Computed values

| Formula | Space group | Case | Method | Remark | Result | observed |
|---|---|---|---|---|---|---|
| zinc-blende gallium nitride | F-43m, #216 | neutral N_i center, 32-atom supercell, Ga-rich conditions | PET-OMat-S+D3(BJ) (machine-learned potential) | - | E_f 5.5 eV | - |
| CoFe3P4 | Pm, #6 | - | DFT-PBEsol | doubtful: the average over energy may be far from the value at the Fermi level itself, and can even change the other way | electron spin polarization in an energy window around EF -21.32 % | - |
| Ti2RhS4 | C2/m | (001) surface, 10.4 Å film | DFT-PBEsol | - | computed energy band gap 0.0 eV | - |
| AlGa2N2P | Imm2, #44 | (100) facet, 6.8 Å slab | HISS | doubtful: it includes the strain energy of another functional's geometry | E_surf 1.1 J/m² | - |
| CuKH2 | C2/m, #12 | neutral Vac_Cu center, relative to the pure elements, supercell of 32 atoms | DFT-PBEsol | - | E_f 1.4 eV | - |
| AlCuIrRu | P4mm, #99 | Pd_Cu center, sublattice concentration 1/8 | DFT-PBEsol | - | density of states N(E) averaged over approximately EF ± 0.4 eV 0.697 states/eV per atom | - |
| ZnCdMgTe3 | Imm2, #44 | - | DFT (LDA) | doubtful: it includes the strain energy of another functional's geometry | heat of formation -0.5 eV per atom | - |
| RuCa2Si2 | C2/m, #12 | - | r2SCAN+rVV10 | - | density of states N(E) averaged over approximately EF ± 0.2 eV 0.483 states/eV per atom | - |
| FeMgO2 | P4/mmm, #123 | - | DFT-PBEsol | - | density of states N(E) averaged over approximately EF ± 0.4 eV 0.584 states/eV per atom; electron spin polarization in an energy window around EF -79.11 %; max. atomic spin moment ms 3.572 μ_B; mixing energy relative to FeO and MgO in the Fm-3m structure 40.21 meV/atom | - |
| IrSn4 | C2/m | neutral Ir vacancy, 30-atom cell | DFT-r2SCAN | - | mean radial displacement of the defect's first coordination shell (positive outward) -0.051 Å; largest displacement of a host atom 0.111 Å | - |
| tungsten diboride (WB2) | R-3m, #166 | - | DFT-r2SCAN | - | unit cell dimension a 3.008 Å; lattice parameter c 20.96 Å; mass per unit volume 12.46 g/cm³; average nearest-neighbor distance 1.934 Å; separation of the closest pair of atoms 1.738 Å | WB2 (hexagonal): density = 12.75 g/cm³ |
| Lu2S3O | Cm, #8 | - | DFT-r2SCAN | - | bulk elastic modulus 82 GPa | - |